First-principles data

r2SCAN + SOC predicts that electrons in ScBaF$_{5}$ [#15] (remark: The electrons are so heavy that they may hop rather than move in bands, which the calculation assumes) has a maximum S²σ/τ at 300 K of 6.7 ×10¹⁰ W/(m K² s), a maximum S²σ/τ at 600 K of 6.8 ×10¹⁰ W/(m K² s) and a maximum S²σ/τ at 900 K of 5.9 ×10¹⁰ W/(m K² s).

r2SCAN + SOC gives holes in yttrium scandate [#73] a maximum S²σ/τ at 300 K of 11 ×10¹⁰ W/(m K² s), a maximum S²σ/τ at 600 K of 14 ×10¹⁰ W/(m K² s) and a maximum S²σ/τ at 900 K of 16 ×10¹⁰ W/(m K² s).

r2SCAN + SOC predicts that holes in P$_{2}$TeO$_{6}$F$_{2}$ [#147] has a maximum S²σ/τ at 300 K of 7.2 ×10¹⁰ W/(m K² s), a maximum S²σ/τ at 600 K of 15 ×10¹⁰ W/(m K² s) and a maximum S²σ/τ at 900 K of 18 ×10¹⁰ W/(m K² s).

r2SCAN + SOC gives electrons in Al$_{3}$Ir [#194] (remark: The undoped crystal's own electrons and holes change the coefficient by 10 μV/K or more up to 10²¹ per cm³ at 300 K, up to 10²¹ at 600 K and up to 10²¹ at 900 K, and the second set's often at heavier doping and lower temperature too. Those values hang on the overlap, and on giving electrons and holes the same relaxation time. HSE06 gives these bands no gap) a maximum S²σ/τ at 300 K of 0.40 ×10¹⁰ W/(m K² s), a maximum S²σ/τ at 600 K of 1.0 ×10¹⁰ W/(m K² s) and a maximum S²σ/τ at 900 K of 1.2 ×10¹⁰ W/(m K² s).

HSE06 + SOC gives electrons in SnCdAg$_{2}$Se$_{3}$S [#8] a maximum S²σ/τ at 300 K of 1.3 ×10¹⁰ W/(m K² s), a maximum S²σ/τ at 600 K of 3.6 ×10¹⁰ W/(m K² s) and a maximum S²σ/τ at 900 K of 6.4 ×10¹⁰ W/(m K² s).

r2SCAN + SOC gives electrons in sulvanite copper niobium sulfide [#215] a maximum S²σ/τ at 300 K of 14 ×10¹⁰ W/(m K² s), a maximum S²σ/τ at 600 K of 33 ×10¹⁰ W/(m K² s) and a maximum S²σ/τ at 900 K of 43 ×10¹⁰ W/(m K² s).

r2SCAN + SOC predicts that electrons in Cd$_{2}$SeS [#156] has a maximum S²σ/τ at 300 K of 1.4 ×10¹⁰ W/(m K² s), a maximum S²σ/τ at 600 K of 3.9 ×10¹⁰ W/(m K² s) and a maximum S²σ/τ at 900 K of 7.1 ×10¹⁰ W/(m K² s).

HSE06 + SOC predicts that electrons in BeZnS$_{2}$ [#122] has a maximum S²σ/τ at 300 K of 6.7 ×10¹⁰ W/(m K² s), a maximum S²σ/τ at 600 K of 23 ×10¹⁰ W/(m K² s) and a maximum S²σ/τ at 900 K of 42 ×10¹⁰ W/(m K² s).

r2SCAN + SOC gives electrons in yttrium fluoride [#63] a maximum S²σ/τ at 300 K of 5.1 ×10¹⁰ W/(m K² s), a maximum S²σ/τ at 600 K of 16 ×10¹⁰ W/(m K² s) and a maximum S²σ/τ at 900 K of 29 ×10¹⁰ W/(m K² s).

HSE06 + SOC gives electrons in TlNa$_{3}$O$_{2}$ [#62] a maximum S²σ/τ at 300 K of 7.7 ×10¹⁰ W/(m K² s), a maximum S²σ/τ at 600 K of 17 ×10¹⁰ W/(m K² s) and a maximum S²σ/τ at 900 K of 26 ×10¹⁰ W/(m K² s).

HSE06 + SOC predicts that electrons in C$_{12}$H$_{6}$N$_{4}$O$_{2}$Zn [#7] has a maximum S²σ/τ at 300 K of 7.8 ×10¹⁰ W/(m K² s), a maximum S²σ/τ at 600 K of 7.6 ×10¹⁰ W/(m K² s) and a maximum S²σ/τ at 900 K of 6.6 ×10¹⁰ W/(m K² s).

r2SCAN + SOC gives holes in silver copper sulfide [#62] (remark: The undoped crystal's own electrons and holes change the coefficient by 10 μV/K or more up to 10¹⁸ per cm³ at 600 K and up to 10¹⁹ at 900 K, and the second set's often at heavier doping and lower temperature too. Those values, of which some even have their sign reversed, hang on the gap, and on giving electrons and holes the same relaxation time. r2SCAN usually makes a gap too narrow. HSE06 gives these bands a gap of 1.23 eV) a (PF/τ)_max (300 K, abs(S) ≥ 100 μV/K) of 8.8 ×10¹⁰ W/(m K² s).

r2SCAN + SOC gives electrons in dicesium trisulfide [#36] a maximum S²σ/τ at 300 K of 5.4 ×10¹⁰ W/(m K² s), a maximum S²σ/τ at 600 K of 15 ×10¹⁰ W/(m K² s) and a maximum S²σ/τ at 900 K of 24 ×10¹⁰ W/(m K² s).

r2SCAN + SOC gives electrons in K2SrCdSb2 [Pmc21] (remark: The undoped crystal's own electrons and holes change the coefficient by 10 μV/K or more up to 10¹⁸ per cm³ at 900 K, and the second set's often at heavier doping and lower temperature too. Those values hang on the gap, and on giving electrons and holes the same relaxation time. r2SCAN usually makes a gap too narrow. HSE06 gives these bands a gap of 0.73 eV) a maximum S²σ/τ at 300 K of 1.9 ×10¹⁰ W/(m K² s), a maximum S²σ/τ at 600 K of 7.7 ×10¹⁰ W/(m K² s) and a maximum S²σ/τ at 900 K of 17 ×10¹⁰ W/(m K² s).

HSE06 + SOC predicts that holes in Ca2Ta2O7 [C2/m] has a maximum S²σ/τ at 300 K of 14 ×10¹⁰ W/(m K² s), a maximum S²σ/τ at 600 K of 22 ×10¹⁰ W/(m K² s) and a maximum S²σ/τ at 900 K of 24 ×10¹⁰ W/(m K² s).

r2SCAN + SOC gives holes in Zn$_{3}$MgSe$_{4}$ [#121] a maximum S²σ/τ at 300 K of 7.6 ×10¹⁰ W/(m K² s), a maximum S²σ/τ at 600 K of 27 ×10¹⁰ W/(m K² s) and a maximum S²σ/τ at 900 K of 53 ×10¹⁰ W/(m K² s).

r2SCAN + SOC predicts that electrons in potassium lutetium sulfide [#166] has a maximum S²σ/τ at 300 K of 13 ×10¹⁰ W/(m K² s), a maximum S²σ/τ at 600 K of 35 ×10¹⁰ W/(m K² s) and a maximum S²σ/τ at 900 K of 64 ×10¹⁰ W/(m K² s).

r2SCAN + SOC predicts that holes in Ag$_{2}$SrSi$_{2}$ [#139] (remark: The undoped crystal's own electrons and holes change the coefficient by 10 μV/K or more up to 10²⁰ per cm³ at 300 K, up to 10²¹ at 600 K and up to 10²¹ at 900 K, and the second set's often at heavier doping and lower temperature too. Those values hang on the overlap, and on giving electrons and holes the same relaxation time. r2SCAN can close a real gap) has a maximum S²σ/τ at 900 K of 0.058 ×10¹⁰ W/(m K² s).

r2SCAN + SOC predicts that holes in modified spinel magnesium orthosilicate has a maximum S²σ/τ at 300 K of 15 ×10¹⁰ W/(m K² s), a maximum S²σ/τ at 600 K of 17 ×10¹⁰ W/(m K² s) and a maximum S²σ/τ at 900 K of 17 ×10¹⁰ W/(m K² s).

r2SCAN + SOC predicts that electrons in TeSe$_{2}$ [#166] (remark: The undoped crystal's own electrons and holes change the coefficient by 10 μV/K or more up to 10¹⁸ per cm³ at 300 K, up to 10¹⁹ at 600 K and up to 10¹⁹ at 900 K, and the second set's often at heavier doping and lower temperature too. Those values hang on the gap, and on giving electrons and holes the same relaxation time. r2SCAN usually makes a gap too narrow. HSE06 gives these bands a gap of 0.21 eV) has a maximum S²σ/τ at 300 K of 2.5 ×10¹⁰ W/(m K² s), a maximum S²σ/τ at 600 K of 11 ×10¹⁰ W/(m K² s) and a maximum S²σ/τ at 900 K of 21 ×10¹⁰ W/(m K² s).

HSE06 + SOC gives electrons in defect chalcopyrite cadmium indium telluride [#82] a maximum S²σ/τ at 300 K of 7.2 ×10¹⁰ W/(m K² s), a maximum S²σ/τ at 600 K of 25 ×10¹⁰ W/(m K² s) and a maximum S²σ/τ at 900 K of 47 ×10¹⁰ W/(m K² s).

HSE06 + SOC gives holes in BaGeS$_{2}$ [#14] a maximum S²σ/τ at 300 K of 5.0 ×10¹⁰ W/(m K² s), a maximum S²σ/τ at 600 K of 10 ×10¹⁰ W/(m K² s) and a maximum S²σ/τ at 900 K of 14 ×10¹⁰ W/(m K² s).

r2SCAN + SOC gives electrons in MgCa$_{2}$BaSi$_{2}$O$_{8}$ [#147] a maximum S²σ/τ at 300 K of 2.9 ×10¹⁰ W/(m K² s), a maximum S²σ/τ at 600 K of 14 ×10¹⁰ W/(m K² s) and a maximum S²σ/τ at 900 K of 26 ×10¹⁰ W/(m K² s).

HSE06 + SOC gives electrons in palladium sulfite [#11] a maximum S²σ/τ at 300 K of 13 ×10¹⁰ W/(m K² s), a maximum S²σ/τ at 600 K of 26 ×10¹⁰ W/(m K² s) and a maximum S²σ/τ at 900 K of 41 ×10¹⁰ W/(m K² s).

r2SCAN + SOC gives electrons in Ag2HgSnTe2Se2 [C2] (remark: The undoped crystal's own electrons and holes change the coefficient by 10 μV/K or more up to 10¹⁸ per cm³ at 300 K, up to 10¹⁹ at 600 K and up to 10¹⁹ at 900 K, and the second set's often at heavier doping and lower temperature too. Those values hang on the gap, and on giving electrons and holes the same relaxation time. r2SCAN usually makes a gap too narrow. HSE06 gives these bands a gap of 0.32 eV) a maximum S²σ/τ at 300 K of 3.8 ×10¹⁰ W/(m K² s), a maximum S²σ/τ at 600 K of 13 ×10¹⁰ W/(m K² s) and a maximum S²σ/τ at 900 K of 26 ×10¹⁰ W/(m K² s).

r2SCAN + SOC gives electrons in strontium arsenate [#166] a maximum S²σ/τ at 300 K of 2.7 ×10¹⁰ W/(m K² s), a maximum S²σ/τ at 600 K of 7.4 ×10¹⁰ W/(m K² s) and a maximum S²σ/τ at 900 K of 13 ×10¹⁰ W/(m K² s).

r2SCAN + SOC gives electrons in PdNaPS$_{4}$ [#140] a maximum S²σ/τ at 300 K of 15 ×10¹⁰ W/(m K² s), a maximum S²σ/τ at 600 K of 36 ×10¹⁰ W/(m K² s) and a maximum S²σ/τ at 900 K of 52 ×10¹⁰ W/(m K² s).

HSE06 + SOC predicts that electrons in CaB$_{2}$O(OH)$_{6}$·2H$_{2}$O [#2] has a maximum S²σ/τ at 300 K of 3.1 ×10¹⁰ W/(m K² s), a maximum S²σ/τ at 600 K of 8.5 ×10¹⁰ W/(m K² s) and a maximum S²σ/τ at 900 K of 15 ×10¹⁰ W/(m K² s).

r2SCAN + SOC gives electrons in Cu2MgS2 [P-3m1] a maximum S²σ/τ at 300 K of 1.8 ×10¹⁰ W/(m K² s), a maximum S²σ/τ at 600 K of 10 ×10¹⁰ W/(m K² s) and a maximum S²σ/τ at 900 K of 29 ×10¹⁰ W/(m K² s).

HSE06 + SOC predicts that electrons in SrAs$_{2}$O$_{6}$ [#162] has a maximum S²σ/τ at 300 K of 2.8 ×10¹⁰ W/(m K² s), a maximum S²σ/τ at 600 K of 7.7 ×10¹⁰ W/(m K² s) and a maximum S²σ/τ at 900 K of 14 ×10¹⁰ W/(m K² s).

r2SCAN + SOC predicts that holes in AlSmGe [#109] (remark: The undoped crystal's own electrons and holes change the coefficient by 10 μV/K or more up to 10²⁰ per cm³ at 300 K, up to 10²⁰ at 600 K and up to 10²¹ at 900 K, and the second set's often at heavier doping and lower temperature too. Those values, of which some even have their sign reversed, hang on the overlap, and on giving electrons and holes the same relaxation time. r2SCAN can close a real gap. In the DFT code and without spin-orbit coupling, HSE06 gives these bands no gap) has a maximum S²σ/τ at 300 K of 23 ×10¹⁰ W/(m K² s), a maximum S²σ/τ at 600 K of 60 ×10¹⁰ W/(m K² s) and a maximum S²σ/τ at 900 K of 78 ×10¹⁰ W/(m K² s).

r2SCAN + SOC gives electrons in MgAg$_{2}$GeS$_{4}$ [#31] a maximum S²σ/τ at 300 K of 1.9 ×10¹⁰ W/(m K² s), a maximum S²σ/τ at 600 K of 6.9 ×10¹⁰ W/(m K² s) and a maximum S²σ/τ at 900 K of 16 ×10¹⁰ W/(m K² s).